single F atom inserted into amorphous Hf41Si11N48, mean of the supercells, without zero-point correction
functional: RPBE on rescaled r2SCAN geometries
remark: not checked against measurements; a most stable site has a host atom moved to another place, and a lower one may have been missed; for H in metallic glasses such barriers are mostly above the measured ones; a learned potential made the glass
activation barrier for diffusion: 2.56 eV

MgO (magnesia), substitutional Co on the Mg site, spin magnetic moments of 0 and 1 μB in charge states +1 and 0, respectively, metastable in charge state 0
functional: DD-r2SCAN
remark: the spin is unsure; a lower electronic state was found
offset ΔQ of the potential energy curve minima for charge states +1 and 0: 1.57 amu^½ Å
largest shift in atomic position between the relaxed +1 and 0 charge states: 0.17 angstrom

thermal ALD of CuAl on Al/Cu-terminated η2-CuAl(001) (axes b < c < a) from Cu(acac)2, then AlCl3, then H2, doses: 10 Pa for 2 s then 100 Pa for 10 s then 100 Pa for 10 s, with 5 s purges, acac: acetylacetonate
functional: a mean-field microkinetic model on optB88-vdW//rev-vdW-DF2 (worse than guessing on published processes)
remark: this model missed its lab check; growth from the precursor alone may be false; the precursor already loosens a ligand as it lands; the model has no sink for the precursor's carbon, so any that stays limits growth; saturation is unsure, as dense layers rebuild the surface; no growth of CuAl, with solid Al2O3 favoured; that may be false, as this functional puts deposition too far uphill
net Al deposition per ALD cycle at 100 °C: 0.00 atoms/nm²
net Cu deposition per ALD cycle at 100 °C: 0.00 atoms/nm²
net Al deposition per ALD cycle at 200 °C: 0.00 atoms/nm²
net Cu deposition per ALD cycle at 200 °C: 0.00 atoms/nm²

Sn (tin) (I41/amd), tI4 β-Sn-type structure, tension along [110] under uniaxial stress
functional: r²SCAN
remark: not checked against measurements
engineering tensile strain at peak stress: 12.5 %

aqueous cleavage of the Sn-O bond of Sn(OH)3-OIn(OH)2(H2O) (a cluster model of an oxide of In, Ga, Zn or Sn, such as IGZO or ITO) by acid hydrolysis with H3O⁺, hydrolytic pathway, 1 M etchant, 3 added explicit waters
functional: LC-ωPBE-D3(BJ)/SMD//B3LYP-D4
remark: this method missed its lab check; the metal has fewer neighbors than in many solids, so may react far more easily than its film; the metal may hold too few waters; ωB97M-V's barriers on metals are below measured ones; forms with a further bridge, which can be much lower, were left out
activation free energy at 25 °C (largest rise from the reactants or any earlier minimum): 54.6 kJ/mol
log10 k (Eyring, per bond, k in s⁻¹, 25 °C, 1 M etchant): 3.2

gas-phase protolysis Pt(CH3)(cod)I + HI → Pt(cod)I2 + CH4, cod: 1,5-cyclooctadiene
functional: ωB97X-D3(BJ)
length of the reacting Pt–C bond in the first reactant: 2.05 angstrom
Pt–C Mayer bond order in the first reactant (reacting bond): 0.92
Hirshfeld charge of Pt in the first reactant: 0.35 e
internuclear distance of the reacting H–I bond in the second reactant: 1.61 angstrom
BO_Mayer(H–I) of the reacting bond in reactant 2: 0.99

TiC (Fm-3m), interstitial Os
functional: RPBE on r2SCAN geometries
remark: not checked against measurements
solution energy of Os relative to bulk Os: 8.32 eV

gaseous Ti(CH2Ph)Cl3, name: (benzyl)trichlorotitanium
functional: ωB97M-V//ωB97X-D3(BJ)
cation relaxation energy (E_relaxed − E_neutral geometry): -0.37 eV
anion relaxation energy (E_relaxed − E_neutral geometry): -0.49 eV

amorphous InGaZnO_x (In/Ga/Zn molar ratio 3/2/1), In atom (bonded to 5 O; 3.95 Å from the defect) at an O vacancy holding one H (charge +1; as H on metal; the missing O was bonded to 3 In and 1 Ga; nearest metals In at 2.1 Å, In at 2.3 Å, In at 2.3 Å, Ga at 2.4 Å and Ga at 3.7 Å)
functional: r²SCAN
remark: such values missed their lab check, which had only other elements; a learned potential made the glass
¹¹⁵In NQCC (C_Q): 90 MHz
quadrupolar asymmetry: 0.64

amorphous In-Ga oxide (In:Ga = 1:5), O atom (bonded to 3 Ga at 1.85 to 1.97 Å), defect-free, quenched sample 5
functional: r2SCAN with semicore states
remark: such values missed their lab check; a learned potential made the glass; the sign means little, as η is near 1
C_Q(¹⁷O): -4.59 MHz

gaseous N,N'-dimethylacetamidine (HMe-amd), N atom (bonded to 2 C), isolated gas-phase molecule
functional: CCSD(T) with a fixed core hole on r2SCAN+rVV10 geometries
N 1s chemical shift referenced to the nitrogen atom bonded to 3 H in the free NH3 molecule: -2.34 eV

Ru1 Ti1 (Pm-3m), substitutional Sb on the Ti site, chemical-potential range limited by precipitation of the pure elements or by vacancies forming spontaneously, without other compounds as competing phases
functional: RPBE on r2SCAN geometries
remark: not checked against measurements
heat of solution of bulk antimony at the Ru-rich limit: -0.31 eV
heat of solution of bulk antimony at the Ti-rich limit: 1.17 eV

inward diffusion of Cl at hexagonal MoSi2(10-11) terminated by Si, 1.4 chlorine atoms nm⁻², surface to subsurface (depth ≤ 2.15 Å), most stable site in each region
functional: r2SCAN+rVV10 + harmonic transition-state theory on rescaled rev-vdW-DF2 geometries and vibrations
remark: not checked against measurements; a lower route may have been missed; the saddle leads to a state with a displaced host atom
log₁₀[k(200 °C)/s⁻¹]: -76.2
log₁₀[k(300 °C)/s⁻¹]: -60.8
log₁₀[k(400 °C)/s⁻¹]: -50.0

amorphous SiO2 with 4.1 OH per nm², band of the O-H stretch of OH bonded to Si (one mode per cell) at the reacting site after the step O-H* + O-Ru(EtCp)* → (O)2Ru* + EtCpH (earlier: Ru(EtCp)(dmpd) binds at O-H and loses dmpd as Hdmpd; dmpd = 2,4-dimethylpentadienyl), 1.5 nm² cell
functional: GGA-PBEsol
remark: such values missed their lab check in r2SCAN+rVV10; one small patch, and a learned potential made the glass; the product may have lower forms
harmonic frequency: 3714 cm⁻¹

surface-fluorinated rutile-type SnO2(110) with an areal F density of 9.3 nm⁻², reaction Sn* + 4 F* + 2 iPrOH(g) → Sn vacancy + SnF2(OiPr)2(g) + 2 HF(g) at a top Sn atom (originally bonded to 5 O and 1 F), cell area 1.29 nm²
functional: ωB97M-V//r2SCAN+rVV10
remark: r2SCAN+rVV10 missed its lab check on which materials etch; sensitive to the slab's thickness
ΔE_rxn per atom removed (overall reaction): 6.30 eV

adsorbate-free Co (0001) facet, Mo atom (bonded to O and 4 Cl, and to 2 Co of the surface) of intact adsorbed MoOCl4, at a coverage of 1.19/nm²
functional: RPBE ΔSCF on r2SCAN+rVV10 geometries
remark: not checked against measurements; at best metastable, as a reacted form is lower; about the mean of a spin-split line; less sure for a transition metal in a compound
EB(Mo 3d5/2) + φ(adsorbate-free surface) − EB(Mo 3d5/2 of gaseous MoOCl4, site bonded to O and 4 Cl): -6.15 eV